According to r2SCAN, Bi solute at the Σ19 (116)/[1-10] symmetrical tilt grain boundary of bcc Mo (0.61 nm² per solute atom) (remark: not checked against measurements) has a segregation energy to the free surface, referenced to a substitutional solute in bulk Mo, without solute migration to another surface site after cleavage (negative favours segregation) of -3.86 eV.
According to r2SCAN, ruthenium at the coincidence-lattice interface of molybdenum (110) with the (0001) face of β-phase Si<sub>3</sub>N<sub>4</sub> (interfacial solute density of one atom per 1.05 nm², 15:2 surface cells in coincidence at 19.5°, Si<sub>3</sub>N<sub>4</sub> side strained by 3.6% and 1.5%) (remark: not checked against measurements; an idealized interface, with no sites tried inside the Si3N4; the fracture surfaces are metastable; the parted face has a broken bond, near which the guest sits; includes a transfer of charge that parted faces wouldn't have) has a free-surface segregation energy of a solute from a substitutional site in bulk Mo to the Si<sub>3</sub>N<sub>4</sub> fracture surface (negative if bound) of -0.44 eV.